We ran r2SCAN meta-GGA on cubic TiTa3N4 (space group Pm-3m, #221) and found that its spin polarization P of the electric current (P < 0 for minority spin) is 0.00 %, its lowest Drude plasma frequency in any crystal direction is 10.20 eV, its ωp (maximum over directions) is 10.20 eV, its ρ × λ is 4.8 10⁻¹⁶ Ω m², its resistivity times electron mean free path along the axis where the product is smallest is 4.8 10⁻¹⁶ Ω m² and its (ρλ)_max (worst axis) is 4.8 10⁻¹⁶ Ω m². We ran r2SCAN meta-GGA on orthorhombic Y4ZnGa3 (space group Imm2, #44) and found that its spin polarization P of the electric current (P < 0 for minority spin) is 7 %, its lowest Drude plasma frequency in any crystal direction is 1.46 eV, its ωp (maximum over directions) is 3.87 eV, its ρ × λ is 23.8 10⁻¹⁶ Ω m², its resistivity times electron mean free path along the axis where the product is smallest is 12.7 10⁻¹⁶ Ω m² and its (ρλ)_max (worst axis) is 69.2 10⁻¹⁶ Ω m². We ran r2SCAN meta-GGA on trigonal HfTa3C2 (space group P-3m1, #164) and found that its spin polarization P of the electric current (P < 0 for minority spin) is 0.00 %, its lowest Drude plasma frequency in any crystal direction is 2.83 eV, its ωp (maximum over directions) is 3.38 eV, its ρ × λ is 22.3 10⁻¹⁶ Ω m², its resistivity times electron mean free path along the axis where the product is smallest is 17.9 10⁻¹⁶ Ω m² and its (ρλ)_max (worst axis) is 25.4 10⁻¹⁶ Ω m². We ran r2SCAN meta-GGA on orthorhombic ZrNb2C2 (space group Immm, #71) and found that its spin polarization P of the electric current (P < 0 for minority spin) is 0.00 %, its lowest Drude plasma frequency in any crystal direction is 2.50 eV, its ωp (maximum over directions) is 4.85 eV, its ρ × λ is 17.4 10⁻¹⁶ Ω m², its resistivity times electron mean free path along the axis where the product is smallest is 13.6 10⁻¹⁶ Ω m² and its (ρλ)_max (worst axis) is 37.7 10⁻¹⁶ Ω m². We ran r2SCAN meta-GGA on rhombohedral V3N2 (space group R-3c, #167) and found that its spin polarization P of the electric current (P < 0 for minority spin) is 0.00 %, its lowest Drude plasma frequency in any crystal direction is 3.36 eV, its ωp (maximum over directions) is 3.50 eV, its ρ × λ is 11.2 10⁻¹⁶ Ω m², its resistivity times electron mean free path along the axis where the product is smallest is 10.6 10⁻¹⁶ Ω m² and its (ρλ)_max (worst axis) is 11.5 10⁻¹⁶ Ω m². We ran r2SCAN meta-GGA on L12 ScPt3 and found that its spin polarization P of the electric current (P < 0 for minority spin) is 0.00 %, its lowest Drude plasma frequency in any crystal direction is 4.93 eV, its ωp (maximum over directions) is 4.93 eV, its ρ × λ is 10.2 10⁻¹⁶ Ω m², its resistivity times electron mean free path along the axis where the product is smallest is 10.2 10⁻¹⁶ Ω m² and its (ρλ)_max (worst axis) is 10.2 10⁻¹⁶ Ω m². We ran r2SCAN meta-GGA on hexagonal SrGaGe (space group P63/mmc, #194) and found that its spin polarization P of the electric current (P < 0 for minority spin) is 0.00 %, its lowest Drude plasma frequency in any crystal direction is 2.44 eV, its ωp (maximum over directions) is 3.47 eV, its ρ × λ is 30.4 10⁻¹⁶ Ω m², its resistivity times electron mean free path along the axis where the product is smallest is 23.0 10⁻¹⁶ Ω m² and its (ρλ)_max (worst axis) is 36.3 10⁻¹⁶ Ω m². When orthorhombic TaPt2 (space group Cmcm, #63) is calculated with r2SCAN meta-GGA, the spin polarization P of the electric current (P < 0 for minority spin) is 0.00 %, the lowest Drude plasma frequency in any crystal direction is 3.89 eV, the ωp (maximum over directions) is 4.66 eV, the ρ × λ is 15.9 10⁻¹⁶ Ω m², the resistivity times electron mean free path along the axis where the product is smallest is 13.9 10⁻¹⁶ Ω m² and the (ρλ)_max (worst axis) is 18.7 10⁻¹⁶ Ω m². We ran r2SCAN+rVV10 on tetragonal Pd4Pt4Sn (space group I4/mmm, #139) and found that its spin polarization P of the electric current (P < 0 for minority spin) is 0.00 %, its root-mean-square Fermi speed ⟨v_F²⟩^(1/2) is 4.12 10⁵ m/s, its lowest Drude plasma frequency in any crystal direction is 5.24 eV, its ρ × λ is 7.9 10⁻¹⁶ Ω m², its resistivity times electron mean free path along the axis where the product is smallest is 6.7 10⁻¹⁶ Ω m² and its (ρλ)_max (worst axis) is 8.6 10⁻¹⁶ Ω m². We ran r2SCAN meta-GGA on 1T-SiTe2 (space group P-3m1, #164) and found that its spin polarization P of the electric current (P < 0 for minority spin) is 0.00 %, its lowest Drude plasma frequency in any crystal direction is 2.23 eV, its ωp (maximum over directions) is 4.12 eV, its ρ × λ is 22.2 10⁻¹⁶ Ω m², its resistivity times electron mean free path along the axis where the product is smallest is 17.1 10⁻¹⁶ Ω m² and its (ρλ)_max (worst axis) is 56.5 10⁻¹⁶ Ω m². We ran r2SCAN meta-GGA on Pt3Cd2 (space group P4/m) and found that its spin polarization P of the electric current (P < 0 for minority spin) is 0.00 %, its lowest Drude plasma frequency in any crystal direction is 4.30 eV, its ωp (maximum over directions) is 4.64 eV, its ρ × λ is 15.0 10⁻¹⁶ Ω m², its resistivity times electron mean free path along the axis where the product is smallest is 13.5 10⁻¹⁶ Ω m² and its (ρλ)_max (worst axis) is 16.0 10⁻¹⁶ Ω m². When Bi3Sb2Te2 (space group C2/m) is calculated with r2SCAN+rVV10, the spin polarization P of the electric current (P < 0 for minority spin) is 0.00 %, the root-mean-square Fermi speed ⟨v_F²⟩^(1/2) is 6.55 10⁵ m/s, the lowest Drude plasma frequency in any crystal direction is 1.66 eV, the ρ × λ is 43.0 10⁻¹⁶ Ω m², the resistivity times electron mean free path along the axis where the product is smallest is 29.2 10⁻¹⁶ Ω m² and the (ρλ)_max (worst axis) is 102.7 10⁻¹⁶ Ω m². When tetragonal CaGa4 (space group I4/mmm, #139) is calculated with r2SCAN meta-GGA, the spin polarization P of the electric current (P < 0 for minority spin) is 0.00 %, the lowest Drude plasma frequency in any crystal direction is 2.94 eV, the ωp (maximum over directions) is 5.75 eV, the ρ × λ is 22.0 10⁻¹⁶ Ω m², the resistivity times electron mean free path along the axis where the product is smallest is 17.2 10⁻¹⁶ Ω m² and the (ρλ)_max (worst axis) is 51.1 10⁻¹⁶ Ω m². We ran r2SCAN meta-GGA on Nb2AuAl3 (space group P4/mmm) and found that its spin polarization P of the electric current (P < 0 for minority spin) is 0.00 %, its lowest Drude plasma frequency in any crystal direction is 4.09 eV, its ωp (maximum over directions) is 4.90 eV, its ρ × λ is 16.1 10⁻¹⁶ Ω m², its resistivity times electron mean free path along the axis where the product is smallest is 15.0 10⁻¹⁶ Ω m² and its (ρλ)_max (worst axis) is 16.6 10⁻¹⁶ Ω m². We ran r2SCAN meta-GGA on orthorhombic SrCa2Zn2 (space group Cmmm, #65) and found that its spin polarization P of the electric current (P < 0 for minority spin) is 0.00 %, its lowest Drude plasma frequency in any crystal direction is 2.88 eV, its ωp (maximum over directions) is 5.23 eV, its ρ × λ is 15.5 10⁻¹⁶ Ω m², its resistivity times electron mean free path along the axis where the product is smallest is 10.7 10⁻¹⁶ Ω m² and its (ρλ)_max (worst axis) is 29.9 10⁻¹⁶ Ω m². When YPtGa (space group Pnma) is calculated with r2SCAN meta-GGA, the spin polarization P of the electric current (P < 0 for minority spin) is 0.00 %, the lowest Drude plasma frequency in any crystal direction is 3.37 eV, the ωp (maximum over directions) is 4.28 eV, the ρ × λ is 15.6 10⁻¹⁶ Ω m², the resistivity times electron mean free path along the axis where the product is smallest is 12.9 10⁻¹⁶ Ω m² and the (ρλ)_max (worst axis) is 23.0 10⁻¹⁶ Ω m². We ran r2SCAN+rVV10 on GeSb3Se6 (space group R3) and found that its spin polarization P of the electric current (P < 0 for minority spin) is 0.00 %, its root-mean-square Fermi speed ⟨v_F²⟩^(1/2) is 3.08 10⁵ m/s, its lowest Drude plasma frequency in any crystal direction is 1.16 eV, its ρ × λ is 63.0 10⁻¹⁶ Ω m², its resistivity times electron mean free path along the axis where the product is smallest is 53.9 10⁻¹⁶ Ω m² and its (ρλ)_max (worst axis) is 94.6 10⁻¹⁶ Ω m². We ran r2SCAN meta-GGA on TcRu3 (space group P63/mmc) and found that its spin polarization P of the electric current (P < 0 for minority spin) is 0.00 %, its lowest Drude plasma frequency in any crystal direction is 6.04 eV, its ωp (maximum over directions) is 6.97 eV, its ρ × λ is 7.4 10⁻¹⁶ Ω m², its resistivity times electron mean free path along the axis where the product is smallest is 6.0 10⁻¹⁶ Ω m² and its (ρλ)_max (worst axis) is 8.3 10⁻¹⁶ Ω m². When cubic Zr3GaC (space group Pm-3m, #221) is calculated with r2SCAN meta-GGA, the spin polarization P of the electric current (P < 0 for minority spin) is 0.00 %, the lowest Drude plasma frequency in any crystal direction is 3.42 eV, the ωp (maximum over directions) is 3.42 eV, the ρ × λ is 18.5 10⁻¹⁶ Ω m², the resistivity times electron mean free path along the axis where the product is smallest is 18.5 10⁻¹⁶ Ω m² and the (ρλ)_max (worst axis) is 18.5 10⁻¹⁶ Ω m². When BaCd (space group Cmcm) is calculated with r2SCAN+rVV10, the spin polarization P of the electric current (P < 0 for minority spin) is 0.00 %, the root-mean-square Fermi speed ⟨v_F²⟩^(1/2) is 3.76 10⁵ m/s, the lowest Drude plasma frequency in any crystal direction is 2.26 eV, the ρ × λ is 25.1 10⁻¹⁶ Ω m², the resistivity times electron mean free path along the axis where the product is smallest is 21.4 10⁻¹⁶ Ω m² and the (ρλ)_max (worst axis) is 36.1 10⁻¹⁶ Ω m². We ran r2SCAN+rVV10 on hexagonal Hf3N (space group P6322, #182) and found that its spin polarization P of the electric current (P < 0 for minority spin) is 0.00 %, its root-mean-square Fermi speed ⟨v_F²⟩^(1/2) is 3.53 10⁵ m/s, its lowest Drude plasma frequency in any crystal direction is 1.46 eV, its ρ × λ is 42.9 10⁻¹⁶ Ω m², its resistivity times electron mean free path along the axis where the product is smallest is 22.1 10⁻¹⁶ Ω m² and its (ρλ)_max (worst axis) is 80.7 10⁻¹⁶ Ω m². We ran r2SCAN meta-GGA on Ti3NbC4 (space group Cmmm) and found that its spin polarization P of the electric current (P < 0 for minority spin) is 0.00 %, its lowest Drude plasma frequency in any crystal direction is 5.11 eV, its ωp (maximum over directions) is 5.19 eV, its ρ × λ is 12.6 10⁻¹⁶ Ω m², its resistivity times electron mean free path along the axis where the product is smallest is 12.5 10⁻¹⁶ Ω m² and its (ρλ)_max (worst axis) is 12.8 10⁻¹⁶ Ω m². When cubic Cs2TlMgBr6 (space group Fm-3m, #225) is calculated with r2SCAN+rVV10, the spin polarization P of the electric current (P < 0 for minority spin) is 0.00 %, the root-mean-square Fermi speed ⟨v_F²⟩^(1/2) is 3.54 10⁵ m/s, the lowest Drude plasma frequency in any crystal direction is 1.61 eV, the ρ × λ is 68.9 10⁻¹⁶ Ω m², the resistivity times electron mean free path along the axis where the product is smallest is 68.9 10⁻¹⁶ Ω m² and the (ρλ)_max (worst axis) is 68.9 10⁻¹⁶ Ω m². We ran r2SCAN+rVV10 on monoclinic Cs5Bi2Sb2 (space group C2/m, #12) and found that its spin polarization P of the electric current (P < 0 for minority spin) is 0.00 %, its root-mean-square Fermi speed ⟨v_F²⟩^(1/2) is 1.99 10⁵ m/s, its lowest Drude plasma frequency in any crystal direction is 1.01 eV, its ρ × λ is 82.7 10⁻¹⁶ Ω m², its resistivity times electron mean free path along the axis where the product is smallest is 70.8 10⁻¹⁶ Ω m² and its (ρλ)_max (worst axis) is 94.8 10⁻¹⁶ Ω m². When Ni2SbTe (space group P-6m2) is calculated with r2SCAN meta-GGA, the spin polarization P of the electric current (P < 0 for minority spin) is 0.00 %, the lowest Drude plasma frequency in any crystal direction is 5.15 eV, the ωp (maximum over directions) is 5.54 eV, the ρ × λ is 10.4 10⁻¹⁶ Ω m², the resistivity times electron mean free path along the axis where the product is smallest is 10.0 10⁻¹⁶ Ω m² and the (ρλ)_max (worst axis) is 11.2 10⁻¹⁶ Ω m². When tetragonal CuIn2Se4 (space group I-4, #82) is calculated with r2SCAN meta-GGA, the spin polarization P of the electric current (P < 0 for minority spin) is 0.00 %, the lowest Drude plasma frequency in any crystal direction is 2.41 eV, the ωp (maximum over directions) is 2.50 eV, the ρ × λ is 25.3 10⁻¹⁶ Ω m², the resistivity times electron mean free path along the axis where the product is smallest is 25.0 10⁻¹⁶ Ω m² and the (ρλ)_max (worst axis) is 25.9 10⁻¹⁶ Ω m². We ran r2SCAN meta-GGA on orthorhombic AuSi (space group Cmcm, #63) and found that its spin polarization P of the electric current (P < 0 for minority spin) is 0.00 %, its lowest Drude plasma frequency in any crystal direction is 0.86 eV, its ωp (maximum over directions) is 1.48 eV, its ρ × λ is 184.5 10⁻¹⁶ Ω m², its resistivity times electron mean free path along the axis where the product is smallest is 136.5 10⁻¹⁶ Ω m² and its (ρλ)_max (worst axis) is 347.2 10⁻¹⁶ Ω m². When tetragonal DyPt2Ge2 (space group I4/mmm, #139) is calculated with r2SCAN+rVV10, the spin polarization P of the electric current (P < 0 for minority spin) is 0.00 %, the root-mean-square Fermi speed ⟨v_F²⟩^(1/2) is 6.04 10⁵ m/s, the lowest Drude plasma frequency in any crystal direction is 4.83 eV, the ρ × λ is 11.7 10⁻¹⁶ Ω m², the resistivity times electron mean free path along the axis where the product is smallest is 9.5 10⁻¹⁶ Ω m² and the (ρλ)_max (worst axis) is 13.3 10⁻¹⁶ Ω m². When Sc2ZrAg (space group P4/mmm) is calculated with r2SCAN meta-GGA, the spin polarization P of the electric current (P < 0 for minority spin) is 0.00 %, the lowest Drude plasma frequency in any crystal direction is 3.36 eV, the ωp (maximum over directions) is 4.23 eV, the ρ × λ is 11.9 10⁻¹⁶ Ω m², the resistivity times electron mean free path along the axis where the product is smallest is 10.6 10⁻¹⁶ Ω m² and the (ρλ)_max (worst axis) is 16.0 10⁻¹⁶ Ω m². We ran r2SCAN meta-GGA on rhombohedral In3Se2 (space group R-3m, #166) and found that its spin polarization P of the electric current (P < 0 for minority spin) is 0.00 %, its lowest Drude plasma frequency in any crystal direction is 2.27 eV, its ωp (maximum over directions) is 3.06 eV, its ρ × λ is 34.6 10⁻¹⁶ Ω m², its resistivity times electron mean free path along the axis where the product is smallest is 31.5 10⁻¹⁶ Ω m² and its (ρλ)_max (worst axis) is 43.2 10⁻¹⁶ Ω m². When L12-ordered AgAu3 is calculated with r2SCAN+rVV10, the spin polarization P of the electric current (P < 0 for minority spin) is 0.00 %, the root-mean-square Fermi speed ⟨v_F²⟩^(1/2) is 13.40 10⁵ m/s, the lowest Drude plasma frequency in any crystal direction is 8.48 eV, the ρ × λ is 9.6 10⁻¹⁶ Ω m², the resistivity times electron mean free path along the axis where the product is smallest is 9.6 10⁻¹⁶ Ω m² and the (ρλ)_max (worst axis) is 9.6 10⁻¹⁶ Ω m². When cubic BaBi3 (space group Pm-3m, #221) is calculated with r2SCAN+rVV10, the spin polarization P of the electric current (P < 0 for minority spin) is 0.00 %, the root-mean-square Fermi speed ⟨v_F²⟩^(1/2) is 9.93 10⁵ m/s, the lowest Drude plasma frequency in any crystal direction is 6.28 eV, the ρ × λ is 13.1 10⁻¹⁶ Ω m², the resistivity times electron mean free path along the axis where the product is smallest is 13.1 10⁻¹⁶ Ω m² and the (ρλ)_max (worst axis) is 13.1 10⁻¹⁶ Ω m².